According to r²SCAN, intermetallic CaPt6Ga4 [P-6m2, No. 187] has a mean atomic volume of 16.4 Å3/atom.
According to r²SCAN, intermetallic CoPd8 [I4/mmm, No. 139] has a mean atomic volume of 14.6 Å3/atom.
According to r²SCAN, Na4GeO4 [P-1] has a mean atomic volume of 13.4 Å3/atom.
At the r²SCAN level, intermetallic YFe2Al [R-3m, No. 166] shows a mean atomic volume of 16.5 Å3/atom.